mBEEF run on Nb2Ru2CN (Imm2) finished: calculated band gap E_g = 0.00 eV
HSE06 run on PbHg2ZnS4 (R3m), keeping the CdHg2ZnS4 lattice finished: calculated band gap E_g = 1.55 eV
r2SCAN+SOC run on PbSiGe6 (I-4), +3% equibiaxial strain in (001) finished: calculated band gap E_g = 0.00 eV
DD-RSH-CAM+SOC run on RbScTe2 (R-3m), +1% strain along [1-100], no Poisson relaxation finished: calculated band gap E_g = 1.71 eV
HSE06 run on Ag2NiSi (P63/mmc) finished: calculated band gap E_g = 0.00 eV
LDA run on Hf2V3Pt (R-3m), under uniaxial strain of +1.5% in the [0001] direction finished: calculated band gap E_g = 0.00 eV
DD-r2SCANH run on CaYAgTe3 (Cmcm) finished: calculated band gap E_g = 1.59 eV
HSE06 run on IrPt3Rh4 (R-3m), 4.5 GPa finished: calculated band gap E_g = 0.00 eV
HISS run on Ba2SeH2 (I4/mmm) finished: calculated band gap E_g = 3.28 eV
evGW0@r2SCAN run on NaCaP (F-43m) finished: calculated band gap E_g = 3.14 eV
HSE06 run on SrGe2Br5Cl (Cm) finished: calculated band gap E_g = 3.32 eV
r2SCAN+rVV10 run on NbVO5 (Pmn21) finished: calculated band gap E_g = 2.11 eV
HSE06 run on KSrI3 (Cmcm) finished: calculated band gap E_g = 4.80 eV
HSE06 run on CdBi2HfO6 (R3) finished: calculated band gap E_g = 4.22 eV
rev-vdW-DF2 run on SrPdSi3 (I4mm) finished: calculated band gap E_g = 0.00 eV
HISS run on MgCd2Zn2Se5 (Imm2) finished: calculated band gap E_g = 2.52 eV